Calculated properties

Task: estimate the HSE06 result for CdSn2IBr5 in Cm (remark: doubtful: it includes the strain energy of another functional's geometry).
Answer: ΔH_mix relative to CdSn2I6 (C2/m) and CdSn2Br6 (C2/m) 9.681 meV/atom

Task: estimate the CHGNet 0.3.0 (machine-learned potential) result for CdSn2I3Br3 in #8 (remark: doubtful: it includes the strain energy of another functional's geometry).
Answer: ΔH_mix relative to CdSn2I6 (C2/m) and CdSn2Br6 (C2/m) -13.89 meV/atom